Calculated properties

| Formula | Space group | Theory | Vzz(Xe) [×10²¹ V/m²] | EFG asymmetry parameter η at the Xe site | Magnitude of the Xe quadrupole coupling constant [MHz] | Highest nuclear quadrupole resonance frequency of xenon [MHz] |
|---|---|---|---|---|---|---|
| monoclinic Sb2XeF12 | P21 | r2SCAN+rVV10 | 263 | 0.02 | 725 | 362 |